Simulation summary

InGaZnO4 (amorphous, low density, 5.24 g/cm³), O atom (bonded to 2 In and 1 Zn; 3.59 Å from the defect) at interstitial H (charge -1; as a hydroxyl; nearest metals In at 2.4 Å, In at 2.5 Å, Zn at 2.6 Å, Zn at 2.8 Å and Ga at 3.1 Å)
functional: r2SCAN
remark: such values missed their lab check; a learned potential made the glass; metals trap two of the electrons, and in HSE06 such forms are almost never as stable as charge +1; includes a lasting rearrangement of the glass
electric quadrupole coupling constant C_Q of the O-17 nucleus: 5.95 MHz
EFG asymmetry parameter η: 0.07